Calculated properties

formula, space group, case, method, remark, result
zinc-blende boron phosphide, -, "Al_B center, charge-neutral", HSE06 (partly with r²SCAN force constants) + T-matrix, not checked against measurements, "lowest resonant phonon-scattering frequency (sharp or broad, from the scattering phase shifts) 6.1 THz"
gaseous CrO2(OOH)Cl, -, -, ωB97X-D3(BJ), -, dipole moment 2.27 D
a free-standing (001) film of 6 cation layers cut from monoclinic (P21/c) ZrO2, -, "2×1 cell, bare, doped with 2 La for Zr and 1 O vacancy per 54 Å² cell, dopants in the second cation layer", r²SCAN on r²SCAN+rVV10 geometries, not checked against measurements; includes a lasting rearrangement of the host, solution energy (taking up hexagonal La2O3 and giving off monoclinic ZrO2) -0.204 eV per La; change on doping in the vacuum-level step (face near the dopants minus far face) -0.51 eV
a-InGaO (In:Ga = 1:5), -, "Ga atom (bonded to 4 O; 2.83 Å from the defect) at interstitial H (charge -1; as a hydroxyl; nearest metals Ga at 2.3 Å, Ga at 2.6 Å, In at 2.7 Å, Ga at 2.8 Å and Ga at 3.1 Å)", LAK on r²SCAN geometries, "such values missed their lab check; a learned potential made the glass; metals trap two of the electrons, and in HSE06 such forms are almost never as stable as charge +1", quadrupole coupling C_Q of ⁷¹Ga 7.3 MHz
Mo(CH2CHCH2)Cp(CO)2 adsorbed on Mo(110) precovered with 9.1 O per nm², -, simulation cell of 1.75 nm² in the surface plane, r²SCAN+rVV10//rev-vdW-DF2, the same calculation in rev-vdW-DF2 missed its lab check on clean surfaces, adsorption energy (negative if bound) -3.94 eV
free-standing monolayer 1T-PtSe2 with one Pt vacancy and one adsorbed Zr atom, -, "initial adsorption site, atom arriving from below", r²SCAN+rVV10, the atom pulls one of the sheet's from its place, Bader charge of Zr 1.77 e; Hirshfeld moment of Zr 0.00 μB; net spin moment 0.0 μB; shortest Zr-Pt distance 2.46 Å; shortest Zr-Se distance 2.81 Å
reactant complex of the gas-phase abstraction Pt(MeCp)(CH3)3 + F → Pt(cyclo[C(CH2)CHCHCHCH])(CH3)3 + HF, -, 2S+1 = 2, PW6B95-D3(BJ)//ωB97X-D3(BJ), not checked against measurements, enthalpy at 298 K relative to the separated reactants -184.3 kJ/mol
AlN(10-10) surface with one OH on every surface Al atom and one H on every surface N atom, -, "etch step *Al + *OH + HI(g) → *Al-I + H2O(g) (HI turning OH into H2O), periodic slab with a lateral area of 0.93 nm²", HSE06-D3(BJ)//r²SCAN+rVV10, "not checked against measurements; a higher saddle may lie on the way; no saddle was found; the surface is metastable, as it has a lower form", activation barrier (from the start of the path) 0.71 eV
an O dangling bond (backed by one Al) with added H near the interface of amorphous Al2O3 on monolayer WSe2, -, 1.0 Å into the amorphous Al2O3 from interface 2, HISS, one site in one model; shallow levels aren't counted; a lower structure may be missing, stable charge across the gap of monolayer WSe2 0.00 e
gas-phase dissociation AsMe2(OtBu)⁺ → AsMe(OtBu)⁺ + CH3, -, -, ωB97M-V//ωB97X-D3(BJ), not checked against measurements, dissociation energy at 0 K 1.72 eV
AlAs (aluminum arsenide), -, "C_As-O_As complex, charge 0, Cs symmetry, local vibrational mode: the 8th highest of 12 found about its light atoms, in a phonon gap", r2SCAN, further local modes may be missing, "share of the mode's kinetic energy (on an Al 1.95 Å from the defect's C) 0.19; share of the mode's kinetic energy (on an Al 2.05 Å from the defect's C) 0.11; share of the mode's kinetic energy (on the defect's O) 0.09; share of the mode's kinetic energy (on the defect's C) 0.09; share of the mode's kinetic energy (on an Al 2.04 Å from the defect's C, the higher in share of 2 such) 0.08; share of the mode's kinetic energy (on an Al 2.04 Å from the defect's C, the lower in share of 2 such) 0.08"
the reaction IrCp(CO)2* → Ir(cyclo[CCHCHCHCH])(CO)2* + H* on Ir(111) precovered with 7.4 O per nm², -, 1.61 nm² cell, rev-vdW-DF2, "the barrier may be far too high, as the path may not begin at the reactant's lowest pose", C-H distance in the transition state (breaking bond) 1.60 Å; magnitude of the transition state's imaginary frequency (rigid slab) 698 cm-1; net Bader charge on the adsorbate in the transition state -0.05 e; zero-point correction to the forward barrier -0.23 eV
rutile TiO2 codoped with 1 Sc_Ti and 1 Cl_O per 16 f.u., -, "most stable of the configurations tested, unstressed, monoclinic Cm", PBEsol, not checked against measurements; the rutile cell can't hold a distortion that may lower it, "lowest zone-center optical phonon (48-atom cell, no LO-TO splitting) 63 cm-1; highest zone-center optical phonon (48-atom cell, no LO-TO splitting) 817 cm-1"
gas-phase dissociative electron attachment e⁻ + ZnMe(tBu) → ZnMe + tBu⁻, -, -, CCSD(T)//ωB97X-D3(BJ), not checked against measurements, thermochemical threshold energy at 0 K 2.81 eV
an O vacancy near the interface of orthorhombic HfO2(100) on amorphous SiO2, -, "5.7 Å into the orthorhombic HfO2 from interface 2, at a site bonded to 3 Hf, Fermi level at the VBM of orthorhombic HfO2, against O2 molecules", HSE06, one site in one model; not checked against measurements, formation energy (charge +1) 2.55 eV; formation energy (charge 0) 6.63 eV; formation energy (charge -1) 11.98 eV; formation energy (charge -2) 17.27 eV
CdSe (cadmium selenide), "F-43m, no. 216", "(111) coherent twin boundary, rotational twin", LDA on r²SCAN geometries, not checked against measurements, fault energy 3.0 mJ/m²
polar Pca2₁ phase of HfO2 with 6.25 cat.% Er and compensating vacancies on 1.56% of O sites, -, "0% biaxially strained (001) film, disorder represented by a single Hf30Er2O63 SQS, concerted polarization flip, polar and spacer layers exchanging roles", PBEsol, not checked against measurements, "energy of the reversed state relative to the start, with the dopants left in place 16.0 meV per formula unit; spontaneous polarization (half the charge switched along c) 49.5 μC/cm²"
4H-silicon carbide, "P63mc, no. 186", "Pt_Si center, 4H structure, defect on Si_h with net charge -1 and 3 unpaired electrons", PBEsol (partly with r²SCAN force constants) + T-matrix, "not checked against measurements; the defect's scattering is probably a little low; a charged defect's resonance can depend on the cell's size; leaves out scattering by the defect's spin or reorientation; from a small supercell, whose images affect the defect strongly", "lowest resonant phonon-scattering frequency (sharp or broad, from the scattering phase shifts) 2.8 THz"
bulk SnF4, I4/mmm, etch reaction SnF4(s) + en(g) → SnF4(en)(g) (en = ethylenediamine), rev-vdW-DF2//r²SCAN+rVV10, only r2SCAN+rVV10 has a lab check's verdict, overall reaction energy per atom removed -0.71 eV
In vacancy close to the interface between HfO2 and the In-terminated InAs(001) surface, -, "cation-terminated InAs(001)/HfO2, lower face, interface 2, 1.0 Å inside the InAs, 2 As + 2 O site coordination", HSE06, one site in one model; the defect moves or rebonds away from this site; includes a wider rearrangement of the stack; this method missed its lab check, effective correlation energy U (charge -1) 1.09 eV; effective correlation energy U (charge -2) -1.22 eV
"rearranged amorphous InGaZnO4 with OH, then modified by replacing OH with F (6.9 per nm²)", -, "recoil ejection of GaF from the surface, kick along the outward normal to the group GaF as a whole with ligands that it shared with its neighbours, which has 3 Ga-O, 1 Ga-F and 1 F-In bonds to the surface and whose Ga lies 1.70 Å below the highest atom, 1.16 nm² cell at 0 K, one trajectory after a recoil of 14.17 eV, the departing fragment being the kicked atoms with any ligands that hung on them, less any that have broken away", r²SCAN molecular dynamics, a learned potential made the glass, magnetic moment within the departing fragment's atomic spheres (at 96.14 fs) 0.00 μB; magnetic moment within the departing fragment's atomic spheres (at 120.14 fs) 0.00 μB; magnetic moment within the departing fragment's atomic spheres (at 146.6 fs) 0.00 μB; magnetic moment within the departing fragment's atomic spheres (at 180.91 fs) 0.00 μB; magnetic moment within the departing fragment's atomic spheres (at 218.61 fs) 0.00 μB; magnetic moment within the departing fragment's atomic spheres (at 260.04 fs) 0.00 μB
monoclinic hafnium oxide, -, "C_O-La_Hf complex, charge +3, at a 3-fold site of O, C1 symmetry, local vibrational mode: the 3rd highest of 3", r2SCAN, "its lab check passed, but had no case like this; may lie within the host's longitudinal optical band", harmonic wavenumber 854 cm-1; harmonic wavenumber (¹³C in place of ¹²C at the defect's C) 850 cm-1
hydroxylated α-cristobalite SiO2(101) with 4.9 single silanols per nm², -, "reaction O-Sc(C5H5)2* + O3 → O-Sc(C5H5)(C5H5O3)* (oxidant's insertion; following O-H* + ScCp3 → O-Sc(C5H5)2* + CpH; the grafted Sc is bonded to one O and one OH of the surface), 1.63 nm² slab cell", r²SCAN+rVV10, not checked against measurements, "adsorption energy before reaction (negative if bound) -0.66 eV; reaction energy (from the separated reactants to the product) -1.24 eV; reaction energy (from the separated reactants to the product, at the best site found) -1.34 eV"
clean rutile SnO2 (110) surface, -, "ordered monolayer of the amine C18H39N (R-NH2 → RNH2*, R = octadecyl), grafting density 4.66 molecules/nm², 2 per simulation cell", rev-vdW-DF2, this kind of calculation missed its lab check; sensitive to the slab's thickness; not every molecule is bonded to the surface, "monolayer thickness (from the uncoated surface's top atom to the molecules', not counting H) 19.2 Å"